First-principles data

| Formula | Symmetry | Case | Functional | Result |
|---|---|---|---|---|
| Al2Mg2CaN4 | Cm, monoclinic | - | LDA | mean electron effective mass 0.30 m_e |
| Ca3N2 | P-3m1 | +2.4% biaxial strain in the (10-10) plane, other dimensions held | HSE06 | lowest optical phonon at the zone centre (negative if imaginary) 109.4 cm⁻¹ |